DFT results

HCOOH(a) → COOH(a) + H(a) on the Mo(110) surface with a preadsorbed chlorine density of 5.3 atoms/nm², slab cell with a surface area of 1.12 nm² by harmonic transition-state theory on r2SCAN+rVV10//rev-vdW-DF2 (remark: the same calculation in rev-vdW-DF2 missed its lab check on clean surfaces' barriers; the barrier may be too high, as the path starts above the reactants' lowest state; the layer rearranges into a higher form than its reference, and a lower one may exist) -> lg(k_rev/s⁻¹) at 300 °C, site-normalised, unit coverages 3.8
decomposition CH3N* → CH2N* + H* over Si-terminated PtSi(011), indexed with b < a < c by harmonic transition-state theory on rev-vdW-DF2 (remark: this method missed its lab check on barriers) -> lg(k_rev/s⁻¹) at 300 °C, site-normalised, unit coverages 4.7
CH3C(CH3)O(ads) → CH3CCH3(ads) + O(ads) on Al-terminated γ-TiAl(110) by harmonic transition-state theory on optB88-vdW//rev-vdW-DF2 (remark: the same calculation in rev-vdW-DF2 missed its lab check on barriers; a lower minimum than the products' lies just after the saddle) -> lg(k_rev/s⁻¹) at 300 °C, site-normalised, unit coverages 3.3
the reaction SiH2OC(CH3)(CHC(CH3)(O))* → SiHOC(CH3)(CHC(CH3)(O))* + H* on Rh(211) by harmonic transition-state theory on r2SCAN+rVV10//rev-vdW-DF2 (remark: the same calculation in rev-vdW-DF2 missed its lab check on barriers; a bond is so stretched that an adsorbate may be little more than its pieces; the slab's lower magnetic state isn't used) -> lg(k_rev/s⁻¹) at 300 °C, site-normalised, unit coverages 5.7
Al(CH2CHCH2)I2(a) → AlI2(a) + CH2CHCH2(a), RhAl(110), Al/Rh termination by harmonic transition-state theory on RPBE//rev-vdW-DF2 (remark: a pose with a barely broken bond is lower) -> lg(k_rev/s⁻¹) at 300 °C, site-normalised, unit coverages 5.4
Si3H8* + Cl* → SiH3SiH2SiH2* + HCl* on Si-terminated Mo5Si3(110) by harmonic transition-state theory on r2SCAN+rVV10//rev-vdW-DF2 (remark: the same calculation in rev-vdW-DF2 missed its lab check on barriers; a bond is so stretched that an adsorbate may be little more than its pieces; only an estimate, as no saddle converged; a reactant or product has no intact minimum) -> lg(k_rev/s⁻¹) at 300 °C, site-normalised, unit coverages 11.0
decomposition of CHCHC* to CHCC* and H* on the Sc/Si-terminated (010) surface of ScSi indexed with c < a < b by harmonic transition-state theory on r2SCAN+rVV10//rev-vdW-DF2 (remark: the same calculation in rev-vdW-DF2 missed its lab check on barriers; the program warned about an electronic state) -> lg(k_rev/s⁻¹) at 300 °C, site-normalised, unit coverages 1.4
the reaction MoBr4* + SiCl3* → MoBr3* + SiBrCl3* on Si-terminated Mo3Si(110) by harmonic transition-state theory on r2SCAN+rVV10//rev-vdW-DF2 (remark: the same calculation in rev-vdW-DF2 missed its lab check on barriers; an adsorbed state has a lower form, perhaps behind a barrier; a lower minimum than the products' lies just after the saddle) -> lg(k_rev/s⁻¹) at 300 °C, site-normalised, unit coverages 10.2
Ta(HBr)(NH2)Br2* → Ta(NH2)Br2* + HBr* on TaN(10-11) (ε phase, N-term.) by harmonic transition-state theory on r2SCAN+rVV10//rev-vdW-DF2 (remark: the same calculation in rev-vdW-DF2 missed its lab check on barriers; only an estimate, as no saddle converged) -> lg(k_rev/s⁻¹) at 300 °C, site-normalised, unit coverages 7.2
MoO2(NH3)Br2* → MoO2Br2* + NH3* on the Mo/N-terminated β-Mo2N(001) surface by harmonic transition-state theory on r2SCAN+rVV10//rev-vdW-DF2 (remark: the same calculation in rev-vdW-DF2 missed its lab check on barriers; the program warned about an electronic state; a lower minimum than the products' lies just after the saddle) -> lg(k_rev/s⁻¹) at 300 °C, site-normalised, unit coverages 4.4
reaction H2* + Br* → HBr* + H* on Si-terminated hexagonal MoSi2(10-11) by harmonic transition-state theory on rev-vdW-DF2 (remark: this method missed its lab check on barriers; DFT didn't follow the whole path) -> lg(k_rev/s⁻¹) at 300 °C, site-normalised, unit coverages 8.7
bond-breaking step that turns adsorbed AlCl4 into adsorbed AlCl3 plus chlorine adatom on Al/Co-terminated CoAl(110) by harmonic transition-state theory on optB88-vdW//rev-vdW-DF2 (remark: the same calculation in rev-vdW-DF2 missed its lab check on barriers; the barrier may be too low, as DFT didn't follow the whole path) -> lg(k_rev/s⁻¹) at 300 °C, site-normalised, unit coverages 9.1